| formula | space group | case | method | remark | result | experiment |
|---|---|---|---|---|---|---|
| NbS | P-6m2, hexagonal | -2% (10-10) biaxial strain | HSE06 | - | DOS near E<sub>F</sub> (about ±0.2 eV) 0.480 states/eV per atom; mean magnitude of the group velocity on the Fermi surface 7.026 10⁵ m/s; strain energy 15.12 meV atom⁻¹; mean in-plane stress σ<sub>∥</sub> (positive = tensile) -8.325 GPa | - |
| CN<sub>2</sub>OSe<sub>2</sub> | P2<sub>1</sub>2<sub>1</sub>2<sub>1</sub>, orthorhombic | at 4 GPa | rev-vdW-DF2 | doubtful: the cell isn't fully relaxed | direction-averaged hole mass m<sub>h</sub> (harmonic mean) 1.767 m_e | - |
| Mn2Fe5In | I4/mmm | - | PBEsol | without LO-TO splitting | highest optical phonon frequency at Γ 295 cm^-1 | - |
| CdSe | R-3m | on the lattice of CdTe | GLLB-SC | - | conduction-band effective mass 0.15 m_e | unstrained CdSe (phase not stated): electron mass 0.13 m_e (4 K) |
| SnCaCl<sub>4</sub> | C2/m, monoclinic | +3.6% equibiaxial strain in (100), other strain components zero | RS-DDH | - | calculated VBM–CBM gap 4.77 eV | - |
| TiIrGa | P63/mmc | - | LDA | doubtful: it includes the strain energy of another functional's geometry | ΔH<sub>f</sub> -0.72 eV atom⁻¹ | - |
| Al<sub>3</sub>Ga<sub>4</sub>Sb<sub>2</sub>As<sub>5</sub> | Imm2, orthorhombic | - | r2SCAN | - | atomic volume 24.5 Å3/atom | - |
| InRbP | C2/m, monoclinic | - | r2SCAN | - | atomic volume 29.2 Å3/atom | - |
| Au<sub>2</sub>Ta | Immm, orthorhombic | - | r2SCAN | - | ΔH<sub>f</sub> -0.05 eV atom⁻¹ | - |
| Cu2CdPbSeS3 | P1 | - | SevenNet-l3i5 (machine-learned potential) | - | K<sub>0</sub> 55 GPa | - |
| HfWO5 | Pm | +2% biaxial strain in the (001) plane, other dimensions held | HSE06@PBE | - | calculated VBM–CBM gap 3.21 eV | - |
| NbTa<sub>4</sub>CrGe<sub>6</sub> | P2/m, monoclinic | - | r2SCAN | - | DOS near E<sub>F</sub> (about ±0.4 eV) 0.542 states/eV per atom; spin polarisation of the electronic states near the Fermi level 7.92 %; G<sub>H</sub> 60.34 GPa; Hill-averaged Young's modulus 158.4 GPa; maximum site-projected spin moment 3.198 μ_B; VRH Poisson's ratio 0.313 | - |